## EuLaO₄Sc in I4mm, no. 107
r²SCAN results
remark: the magnetic order is undecided
maximum atomic magnetic moment μ_max: 6.62 μ_B
J_s: 0.81 T
energy by which FM order is favored over the best competing order: 1 meV per magnetic atom

## BCoMn in P6̄2m, no. 189
PBE results
formation energy from the elements: -0.3 eV per atom

## FeIn₂MnO₆ in Pc, no. 7
r2SCAN+U results
maximum spin polarization of the current over all directions: 0.0 %
maximum altermagnetic splitting ΔE_max: 0.00 eV
average altermagnetic spin splitting: 0.000 eV
energy of the lowest non-altermagnetic order relative to the lowest altermagnetic order: -13.8 meV per magnetic atom

## B₂NaRh₂ in C2/m, no. 12, no spin
r²SCAN results
ρ: 5.77 g/cc
cohesive energy E_c: 5.19 eV per atom
electronic DOS g(E_F): 0.24 per eV per atom